First-principles data

hexagonal CeNiMg in #189; SevenNet-l3i5 (machine-learned potential) (remark: without LO-TO splitting); highest zone-center phonon frequency: 268 cm-1
A15 V3Sn; DFT-HSE06 (remark: without LO-TO splitting); highest zone-center phonon frequency: 278 cm-1
trigonal NaLi2AcP2 in #164; PET-OMat-S (machine-learned potential) (remark: without LO-TO splitting); highest zone-center phonon frequency: 363 cm-1
tetragonal NpCo2Ge2 in #139; DFT-PBEsol (remark: without LO-TO splitting); highest zone-center phonon frequency: 307 cm-1
hexagonal Nb4SiC2P in #187; PET-OMat-S (machine-learned potential) (remark: without LO-TO splitting); highest zone-center phonon frequency: 595 cm-1
tetragonal CsNaOsO4 in #82; DFT-PBEsol (remark: without LO-TO splitting); highest zone-center phonon frequency: 884 cm-1
GeSi7C2 in Cm; PET-OMat-S (machine-learned potential) (remark: without LO-TO splitting); highest zone-center phonon frequency: 702 cm-1
tetragonal NaMgAsO4 in #82; DFT-PBEsol (remark: without LO-TO splitting); highest zone-center phonon frequency: 827 cm-1